According to r2SCAN meta-GGA, a (010) film of W5Ag (about 14 Å thick ({100} on the underlying cubic axes), with Ta for the outermost W) has a DOS near E<sub>F</sub> (about ±0.2 eV) of 1.083 states/eV per atom.
At the r2SCAN meta-GGA level, the (110) surface of MgHf4Zn in P4/mmm (8.9 Å film) shows a DOS near E<sub>F</sub> (about ±0.2 eV) of 0.952 states/eV per atom.
At the vdW-DF-cx level, the BaZn(110) surface in #221 (thickness t = 22.6 Å) shows a DOS near E<sub>F</sub> (about ±0.2 eV) of 0.753 states/eV per atom.
According to HSE12, the MgHfSb(001) surface in #129 (thickness t = 7.3 Å) (remark: doubtful) has a DOS near E<sub>F</sub> (about ±0.2 eV) of 0.223 states/eV per atom.
At the DFT (PBEsol) level, the Sc<sub>4</sub>AsS<sub>3</sub>(100) surface in #139 (thickness t = 7.8 Å) (remark: doubtful) shows a DOS near E<sub>F</sub> (about ±0.2 eV) of 0.472 states/eV per atom.
At the DFT (PBEsol) level, the HfTa<sub>2</sub>MoC<sub>4</sub>(010) surface in #12 (thickness t = 4.7 Å) shows a DOS near E<sub>F</sub> (about ±0.2 eV) of 0.625 states/eV per atom.
At the r2SCAN meta-GGA level, the Y<sub>3</sub>CuZn<sub>2</sub>(110) surface in #123 (thickness t = 9.8 Å) shows a DOS near E<sub>F</sub> (about ±0.2 eV) of 0.793 states/eV per atom.
At the r2SCAN+D3(BJ)-ATM level, the Sr<sub>5</sub>CaZn<sub>4</sub>(101) surface in #123 (thickness t = 11.3 Å) shows a DOS near E<sub>F</sub> (about ±0.2 eV) of 0.870 states/eV per atom.